Simulation summary

Calculations on monoclinic calcium diantimonide (010) in P2_1/m (4.3 Å thin film) with PW91 yield an electron work function of 4.22 eV.

Calculations on the (11-20) surface of SnSi3 in P3m1 (8.0 Å film, hydrogen-capped) with DFT (r2SCAN) yield a z_max − z_min of the non-H nuclei in the slab of 6.317 angstrom and a smallest separation between two non-hydrogen atoms of 2.358 angstrom.

With DFT-PBE, we obtain for tetragonal Nb2VCN2 (001) in I4/mmm (20.0 Å thin film) (remark: doubtful) a surface energy σ of 0.43 J m⁻².

Calculations on the (010) surface of FeB-type YNi in Pnma (6.1 Å film) with DFT (r2SCAN) yield an electron work function of 3.52 eV.

Calculations on triclinic WVSi4 in P-1 with DFT-PBEsol yield a unit-cell parameter a of 3.170 angstrom, a cell parameter along the b axis of 4.490 angstrom, a lattice constant c of 6.326 angstrom, a density ρ of 7.410 g/cm3, an average nearest-neighbor distance of 2.556 angstrom and an average distance between V and its 10 nearest neighbours of 2.563 angstrom.

With SevenNet-0+D3(BJ) (machine-learned potential), we obtain for orthorhombic Bi2S2ICl in Pmn2_1 an atomic volume of 27.4 Å3/atom.

With TPSS, we obtain for trigonal Pb3S2Se (10-10) in P-3m1 (11.0 Å thin film) (remark: doubtful: it includes the strain energy of another functional's geometry) a surface energy σ of 0.40 J m⁻².

With DFT-PBEsol, we obtain for the (311) surface of cubic SrF2 in Fm-3m (10.4 Å film) a surface energy σ of 0.90 J m⁻². In experiments on SrF2 (fluorite, Fm-3m), the surface energy is 0.356 J/m² (controlled cleavage).

With DFT (r2SCAN), we obtain for orthorhombic Fe5PtNi4 (110) in Pmmm (6.3 Å thin film) an electron work function of 4.88 eV.

With DFT-PBE, we obtain for AlB2-type magnesium diboride (11-20) in P6/mmm (6.2 Å thin film) a calculated E_g of 0.00 eV. Experiment gives bulk MgB2 (P6/mmm) a band gap of 0 eV (a metal, no gap).

With PET-OMat-S (machine-learned potential), we obtain for the (010) surface of Mn3S2Se in Immm (7.3 Å film) a surface energy σ of 0.29 J m⁻².

Calculations on a (100) film of TiSi (about 7 Å thick) with PW91 yield an electron work function of 3.64 eV.

Calculations on Ta3Hf3Ti2Si8 in Pmm2 with DFT-PBE yield an E_form of -0.38 eV atom⁻¹.

Calculations on O_C (next to 2 Nb and 4 Ta) in orthorhombic ordered Ta0.5Nb0.5C in Pmm2 (1 in every 16 substituted) with SevenNet-0 (machine-learned potential) yield a substitutional energy of -2.78 eV.

With DFT-PBE, we obtain for a 2D sheet of Na2ReI4Br2 (remark: doubtful: it includes the strain energy of another functional's geometry) an E_mix (reference: Na2ReI6 and Na2ReBr6 sheets of the same type) of 1.440 meV per atom.

Calculations on a film, in (11-20) orientation, of AlBN2 (parent-cubic {110} orientation, with a thickness of about 9 Å) with DFT-PBEsol yield an ionization potential of 5.11 eV.